GFN1-xTB (tight binding) run on GeSi₄C₅ in R3m finished: frequency of the lowest Γ-point optical mode (negative values denote imaginary frequencies) = 117.5 cm-1
LDA run on LiPdSn2 in Fm-3m finished: frequency of the lowest Γ-point optical mode (negative values denote imaginary frequencies) = 79.73 cm-1
PBEsol run on ScInN2 in R-3m, -4.5% uniaxial strain along [0001] finished: frequency of the lowest Γ-point optical mode (negative values denote imaginary frequencies) = 152.7 cm-1, average high-frequency dielectric constant = 9.092
r2SCAN run on GaAlP₂ in P3m1, under uniaxial strain of -1% in the [112̄0] direction finished: frequency of the lowest Γ-point optical mode (negative values denote imaginary frequencies) = 96.21 cm-1, average high-frequency dielectric constant = 8.306, polarization-averaged long-wavelength refractive index = 2.882
PBE run on SbTaO₄ in Cmmm finished: frequency of the lowest Γ-point optical mode (negative values denote imaginary frequencies) = -187.2 cm-1
LDA run on Cu₃AgBr₄ in P4̄3m finished: frequency of the lowest Γ-point optical mode (negative values denote imaginary frequencies) = 20.13 cm-1
PET-OMat-S (machine-learned potential) run on InBNP in P3m1, at a pressure of 4 GPa finished: frequency of the lowest Γ-point optical mode (negative values denote imaginary frequencies) = 123.0 cm-1
MACE-MPA-0 (machine-learned potential) run on CdCu5O6 in Cm finished: frequency of the lowest Γ-point optical mode (negative values denote imaginary frequencies) = 43.64 cm-1
r2SCAN+D4 run on InAlAsSb in P3m1, ε_biax = +1.5% in the (101̄0) plane finished: frequency of the lowest Γ-point optical mode (negative values denote imaginary frequencies) = 47.87 cm-1
PET-OMat-S (machine-learned potential) run on TaGaSi in P3₂12 finished: frequency of the lowest Γ-point optical mode (negative values denote imaginary frequencies) = 85.93 cm-1
rigid-ion Morse (force field) run on cubic barium zirconate in Pm3̄m, under uniaxial strain of +1.2% in the [111] direction finished: frequency of the lowest Γ-point optical mode (negative values denote imaginary frequencies) = 128.3 cm-1
PET-MAD-S 1.6 (machine-learned potential) run on NiSb2 in Pnnm, +1.6% biaxial strain in the (010) plane, other dimensions held finished: frequency of the lowest Γ-point optical mode (negative values denote imaginary frequencies) = 80.48 cm-1